First-principles data

Task: estimate the r²SCAN + SOC result for holes in YF3 [P-3c1].
Answer: S (300 K, doping 1e+18 cm⁻³) 662 μV/K, S (300 K, doping 1e+19 cm⁻³) 465 μV/K, S (300 K, doping 1e+20 cm⁻³) 271 μV/K and S (300 K, doping 1e+21 cm⁻³) 109 μV/K

Q: What does r²SCAN + SOC give for holes in CaPdF4 [I4/mcm] (remark: The undoped crystal's own electrons and holes change the coefficient by 10 μV/K or more up to 10¹⁹ per cm³ at 900 K, and the second set's often at heavier doping and lower temperature too. Those values, of which some even have their sign reversed, hang on the gap, and on giving electrons and holes the same relaxation time. r2SCAN usually makes a gap too narrow. HSE06 gives these bands a gap of 3.42 eV; The holes are so heavy that they may hop rather than move in bands, which the calculation assumes)?
A: The S (600 K, doping 1e+18 cm⁻³) is 851 μV/K, the S (600 K, doping 1e+19 cm⁻³) is 653 μV/K, the S (600 K, doping 1e+20 cm⁻³) is 454 μV/K and the S (600 K, doping 1e+21 cm⁻³) is 254 μV/K.

Q: What does r2SCAN meta-GGA give for NdBi2O4Br [P4/mmm] (at 600 K)?
A: The median group velocity of heat-carrying phonons along the direction of lowest thermal conductivity is 1.7 km s⁻¹ and the κ-weighted median phonon lifetime for transport along the least conductive direction is 24 ps.

Q: What does r2SCAN meta-GGA give for Pu(BH4)2 [R-3m]?
A: The average vibrational frequency of the plutonium atoms is 58 1/cm, the average vibrational frequency of the boron atoms is 576 1/cm and the average vibrational frequency of the hydrogen atoms is 1293 1/cm.